| crystal | system | method | remark | segregation energy at the most favorable site relative to the corresponding bulk NiAl site, negative if segregating [eV] |
|---|---|---|---|---|
| substitutional S on Ni sites at the Σ3 (111)[1-10] STGB in CsCl-structured NiAl | 1.76 solutes per nm² of boundary | RPBE | not checked against measurements | -1.31 |